Computed values

Formula & Case & Method & Remark & Result \\
\hline
SiH2Cl2* → SiH2Cl* + Cl* reaction on dmap-precovered (1.9 dmap/nm²) NiSi(111) with Ni/Si termination & 1.54 nm² cell, dmap: 1-dimethylamino-2-propoxide & rev-vdW-DF2 & not checked against measurements; an adsorbed state may be short-lived; only a state on top of the layer, and a chemisorbed one may have been missed; the layer has a lower arrangement that the search missed & reaction energy relative to isolated adsorbed species, without coadsorbate interactions -1.37 eV \\
non-crystalline InGaZnO4 & reaction In-O + HCl → In-Cl + H-O of one molecule with one In-O bond, one scissile bond of 2.12 Å picked for a low-energy TS, attacked In centre bearing 6 O, departing O bearing 1 Zn and 2 In at 116° and 138° to the scissile bond & r2SCAN on r2SCAN+rVV10 geometries & the same calculation in r2SCAN+rVV10 missed its lab check on reaction energies; a learned potential made the glass; other bonds change too; the search is unsure in glasses with a metal; the molecule falls apart with no barrier & energy change on reaction, starting from the free gas and the gas-free glass (negative when favoured) -0.02 eV \\